Simulation summary

ZnIn4P4Se [R3m], +1.6% biaxial strain in the (0001) plane; PET-OMat-S (machine-learned potential); E_strained − E_unstrained 4.857 meV/atom; ⟨σ_∥⟩ (tension positive) 1.864 GPa
Pu3Sn [P4mm, tetragonal], +1.5% biaxial strain in the (100) plane; MACE-MPA-0 (machine-learned potential) (remark: doubtful); E_strained − E_unstrained 2.674 meV/atom; ⟨σ_∥⟩ (tension positive) 1.078 GPa
Ni4SiGe3 [Pm], -1.5% biaxial strain in the (010) plane; LDA (remark: doubtful); E_strained − E_unstrained 3.630 meV/atom
hexagonal InGaO3 [P63/mmc], +1.12% shear strain between [11-20] and [0001]; r2SCAN; E_strained − E_unstrained 0.448 meV/atom; shear stress σ_s 1.117 GPa
Li3N [P6/mmm], -2% biaxial strain in the (0001) plane; r2SCAN+D4; E_strained − E_unstrained 4.693 meV/atom; ⟨σ_∥⟩ (tension positive) -3.664 GPa
Rh5Al3 [Cmmm, orthorhombic], +0.5% biaxial strain in the (001) plane; MACE-MPA-0 (machine-learned potential); E_strained − E_unstrained 0.650 meV/atom; ⟨σ_∥⟩ (tension positive) 1.483 GPa
AlB4N5 [I-4, tetragonal], +3% uniaxial strain along [001], other dimensions held; PET-MAD-S 1.6 (machine-learned potential); E_strained − E_unstrained 11.53 meV/atom; uniaxial stress (tension positive) 17.77 GPa
α-N [Pa-3], -1.2% uniaxial strain along [110]; rev-vdW-DF2; E_strained − E_unstrained -0.108 meV/atom; uniaxial stress (tension positive) -0.028 GPa
Pb2CdSnS4 [P4mm, tetragonal], +1% biaxial strain in the (001) plane; r2SCAN; E_strained − E_unstrained 1.846 meV/atom; ⟨σ_∥⟩ (tension positive) 1.282 GPa
MoCo5 [Cmmm, orthorhombic], -1.5% biaxial strain in the (100) plane; MACE-MPA-0 (machine-learned potential); E_strained − E_unstrained 5.623 meV/atom; ⟨σ_∥⟩ (tension positive) -5.546 GPa
orthorhombic inverse perovskite Sr3SiO, +2.25% shear strain between [010] and [001]; PBEsol; E_strained − E_unstrained 1.371 meV/atom; shear stress σ_s 0.781 GPa
silicon-III, -1.5% uniaxial strain along [110]; LDA; E_strained − E_unstrained 2.082 meV/atom; uniaxial stress (tension positive) -2.509 GPa
Ba2TlSbO6 [Fm-3m, cubic], -4.5% biaxial strain in the (001) plane, other dimensions held; PET-MAD-S 1.6 (machine-learned potential); E_strained − E_unstrained 70.08 meV/atom; ⟨σ_∥⟩ (tension positive) -19.13 GPa
Zn7Cu [Fmmm, orthorhombic], -4.5% biaxial strain in the (010) plane; PBEsol; E_strained − E_unstrained 28.94 meV/atom; ⟨σ_∥⟩ (tension positive) -8.981 GPa
CuAgHgSnTe4 [I-4, tetragonal], +1.5% biaxial strain in the (001) plane; PBEsol; E_strained − E_unstrained 2.796 meV/atom; ⟨σ_∥⟩ (tension positive) 1.102 GPa
YCu2Sn2 [P4/nmm, tetragonal], +1% biaxial strain in the (001) plane; r2SCAN; E_strained − E_unstrained 1.570 meV/atom; ⟨σ_∥⟩ (tension positive) 1.246 GPa